According to HSE06, Rb4IBr3F4 (Amm2) has a mean distance from I to its 2 nearest neighbours of 2.466 Å.
According to r2SCAN+D3(BJ), Br4I2MgTh (C2/m) has a mean distance from I to its 2 nearest neighbours of 3.008 Å and a mean distance from Br to its 2 nearest neighbours of 2.774 Å.
According to r2SCAN, AgBr3Fr2I3Lu (Fmm2) has a mean distance from I to its 2 nearest neighbours of 2.984 Å.
According to rVV10, Br4Cl3I (Imm2) has a mean distance from I to its 2 nearest neighbours of 2.655 Å.
According to r2SCAN, Ca2In2I5Cl (Amm2) has a mean distance from I to its 2 nearest neighbours of 3.146 Å.
According to r2SCAN, BrClCs2I4Pb2 (Amm2) has a mean distance from I to its 2 nearest neighbours of 3.197 Å.
According to HSE06+D3, BeBr2I2Zn (C2) has a mean distance from I to its 2 nearest neighbours of 2.517 Å and a mean distance from Br to its 2 nearest neighbours of 2.320 Å.
According to HSE06, Br3Cl2IIn2Mg2 (Fmmm) has a mean distance from I to its 2 nearest neighbours of 2.939 Å.